Calculated properties

a bilayer of MoSSe (S-Mo-Se from the bottom) on MoSSe (Se-Mo-S from the bottom) midway between AbA BcB and AbA CaC stacking (at -4% biaxial strain, sites lettered from the bottom, anions in capitals) was studied in rev-vdW-DF2 (remark: not checked against measurements; sensitive to the choice of valence shells), where its energy relative to AbA BcB stacking equals 15.15 meV per unit cell and its vertical distance between the nearest atomic planes of adjacent layers equals 3.154 angstrom.